Simulation summary

* Mo(CO)5 adsorbed on Mo(111): RPBE//rev-vdW-DF2 (remark: the same calculation in rev-vdW-DF2 missed its lab check; some starts fell apart, so it may be short-lived) formation energy relative to Mo(s), CH₄(g), H₂O(g) and H₂(g) 7.98 eV